Task: estimate the DD-RSH-CAM result for Asᵢ in monoclinic HfO₂ (remark: a lower state may be missing; an unsure finite-size correction; this method missed its lab check).
Answer: (3+/5+) defect level above the top of the valence band 1.88 eV and (3+/5+) defect level below the bottom of the conduction band 4.90 eV

Q: What does r²SCAN with HSE06 band edges + a polaron self-interaction correction give for P on N's site in GaAl7N8 in Cm (an ordered alloy, on the 2a site with 3 Al + 1 Ga neighbours at a mean 1.91 Å) (remark: may be too deep; the host's gap may be too narrow)?
A: The (0/+) defect level above the top of the valence band is 1.09 eV and the (0/+) defect level below the bottom of the conduction band is 4.14 eV.

Task: estimate the r²SCAN with HSE06 band edges + a polaron self-interaction correction result for Be_Si in sinoite (Si₂ON₂) (remark: an unsure finite-size correction; a charge may not be stable; the host's gap may be too narrow; the carriers probably lie mostly on the host's atoms).
Answer: (2-/-) defect level above the top of the valence band 2.65 eV and (2-/-) defect level below the bottom of the conduction band 3.97 eV

Task: estimate the HSE06 result for F substituting for Se in free-standing monolayer 2H-WSe₂ (remark: such values missed their lab check).
Answer: (0/+) defect level above the top of the valence band 0.90 eV, (0/+) defect level below the bottom of the conduction band 1.18 eV and charge-state transition energy E(+1/0) on the absolute vacuum scale -4.58 eV

Q: What does HSE06 give for Fe_In in cubic In₃AlAs₄ in P-43m (ordered phase of the alloy) (remark: spin-orbit coupling matters here, and is left out; less sure for a partly filled d or f shell; this method missed its lab check)?
A: The (-/0) defect level above the top of the valence band is 0.42 eV and the (-/0) defect level below the bottom of the conduction band is 0.62 eV.

Q: What does r2SCAN give for a vacancy of As in zinc-blende GaAs in F-43m (in its lowest form at each charge) (remark: one charge would lose its carrier to a band)?
A: The (+/3+) defect level above the top of the valence band is -0.17 eV, the pressure coefficient of the (+3/+1) charge transition level with respect to the valence band edge is -102 meV/GPa and the d(E_C − E_T)/dp, +3/+1 level is 213 meV/GPa.

Task: estimate the DD-r²SCAN result for F_C in cubic diamond (C) (net spin moment: 0 μB for charge +1, 1 μB for charge 0).
Answer: (0/+) defect level above the top of the valence band 1.17 eV and (0/+) defect level below the bottom of the conduction band 4.42 eV

Q: What does r2SCAN give for Te_O in monoclinic ZrO₂ in P2₁/c (4-fold Zr-coordinated O site, mean distance 2.21 Å, total magnetic moment 1 μB for q = +3 and 0 μB for q = +2, metastable configuration for q = +2) (remark: it has rearranged away from the named sites; one charge is never the lowest (negative U); this method missed its lab check)?
A: The (2+/3+) defect level above the top of the valence band is 1.74 eV and the (2+/3+) defect level below the bottom of the conduction band is 2.42 eV.

Q: What does r²SCAN+rVV10 with HSE06 band edges give for Ta_Bi in monoclinic BiSbTe₃ in P2/m (ordered phase of the alloy) (remark: an unsure finite-size correction; spin-orbit coupling matters here, and is left out; less sure for a partly filled d or f shell; a charge may not be stable; this method missed its lab check)?
A: The (+/2+) defect level above the top of the valence band is 0.45 eV, the (+/2+) defect level below the bottom of the conduction band is 0.16 eV, the (0/+) defect level above the top of the valence band is 0.51 eV and the (0/+) defect level below the bottom of the conduction band is 0.09 eV.

Task: estimate the r²SCAN+rVV10 result for interstitial S inside the layer in free-standing monolayer MoS2 (2H) under 2% biaxial compression (remark: the same atoms are lower as another defect; such values missed their lab check).
Answer: (-/0) defect level above the top of the valence band 1.78 eV, (-/0) defect level below the bottom of the conduction band 0.25 eV and charge-state transition energy E(0/-1) on the absolute vacuum scale -4.33 eV

Q: What does HSE06 give for Pb on Sn's site in free-standing monolayer 1T-SnS2 (remark: the defect holds the carrier little better than the perfect sheet does; a charge is only barely stable; such values missed their lab check)?
A: The (0/2+) defect level above the top of the valence band is 0.13 eV, the (0/2+) defect level below the bottom of the conduction band is 2.39 eV and the charge-state transition energy E(+2/0) on the absolute vacuum scale is -7.31 eV.

Q: What does r²SCAN with HSE06 band edges give for S_O in monoclinic Ga₂O₃ (4i site, CN = 3 (Ga), mean d = 1.91 Å) (remark: an unsure finite-size correction; the host's gap may be too narrow)?
A: The (2+/6+) defect level above the top of the valence band is 1.22 eV and the (2+/6+) defect level below the bottom of the conduction band is 2.98 eV.

Q: What does HSE06 give for Wᵢ in wurtzite GaN in P6₃mc (spin magnetic moments of 0 and 1 μB in charge states +4 and +3, respectively, metastable in charge state +4)?
A: The (3+/4+) defect level above the top of the valence band is 0.88 eV and the (3+/4+) defect level below the bottom of the conduction band is 2.33 eV.

Task: estimate the r²SCAN+rVV10 + spin-orbit coupling result for Ti_Mo–H_ad complex in free-standing monolayer 2H-MoSe₂ (remark: depends on the cell's size; the same atoms are lower as another defect; such values missed their lab check).
Answer: (0/+) defect level above the top of the valence band -0.24 eV, (0/+) defect level below the bottom of the conduction band 1.71 eV and charge-state transition energy E(+1/0) on the absolute vacuum scale -5.72 eV

Task: estimate the r2SCAN result for interstitial O in amorphous Ga-Zn oxide (Ga:Zn = 2:1) (at a site where it rests at charge 0 as a peroxide ion, with O bonded to Zn at 1.94 Å, Ga at 2.20 Å, and O bonded to Ga at 1.90 Å, Zn at 2.00 Å) (remark: a learned potential made the glass; not checked against measurements, and a related check on crystals missed; one site in one model).
Answer: (2-/0) defect level above the top of the valence band 0.98 eV

Q: What does HSE06 give for N on S's site in free-standing monolayer 1T-ZrS2 (remark: the defect holds the carrier little better than the perfect sheet does; such values missed their lab check)?
A: The (+/2+) defect level above the top of the valence band is -0.04 eV, the (+/2+) defect level below the bottom of the conduction band is 2.09 eV and the charge-state transition energy E(+2/+1) on the absolute vacuum scale is -7.15 eV.